Sn3CaSe4 [#221] was studied in DFT (PBE), where its G_VRH equals 27.98 GPa, its E_Hill equals 70.62 GPa, its C11 equals 119.3 GPa, its C12 equals 14.54 GPa and its C44 equals 17.87 GPa.
the (11-20) wurtzite magnesium selenide surface [#186] (4.2 Å slab) was studied in r2SCAN meta-GGA, where its calculated min. direct gap equals 3.817 eV. In the lab, bulk MgSe (zinc blende, F-43m) shows a band gap of 4.05 eV (300 K).